* HgInPTe (R3m, No. 160), +3% biaxial strain in the (10-10) plane: PBEsol lowest ω_opt(Γ) (< 0 if imaginary) 32.94 cm-1
* Tl4Au4Se2TeS (Imm2): HSE06 lowest ω_opt(Γ) (< 0 if imaginary) -37.33 cm-1